Simulation summary

Q: What does r2SCAN give for La2BC (space group P42/m, No. 84)?
A: The calculated band gap is 0.00 eV.

Task: estimate the LDA result for Zn24S23 (100) (space group Pm, No. 6).
Answer: surface energy 0.64 J/m2